An O dopant on a N site (ON) in zinc-blende BN (charge 0, spin 1/2, about Td symmetry, nucleus: B with 4 N at 1.56 to 1.57 Å, 2.56 Å from the atom with the most spin, mean of 12 alike) was studied in HSE06 (remark: this charge is never the stable one; may not be the lowest state of this charge; not fully relaxed; the cell is far too small for this state; in a test radical the isotropic part was over 25% off the all-electron value), where its principal ¹¹B hyperfine value (smallest in size) equals -0.11 MHz, its principal ¹¹B hyperfine value (middle in size) equals -0.34 MHz, its principal ¹¹B hyperfine value (largest in size) equals 1.52 MHz and its core-polarization part of the isotropic ¹¹B hyperfine coupling equals -0.67 MHz.